Crystal; System; Method; Remark; O 1s BE shift referenced to the same crystallographic site in the pristine host [eV]; O 1s BE shift referenced to the mean over O sites in the pristine host [eV]
monoclinic HfO2; (Lu_Hf–V_O) defect complex, charge -1, on the O site with 4 Hf at 2.14 to 2.25 Å, atom: O with 2 Hf at 2.00 to 2.08 Å and 1 Lu at 2.16 Å, 2.2 Å from the defect; HSE06 ΔSCF on r²SCAN geometries; such values missed their lab check; -0.61; -0.87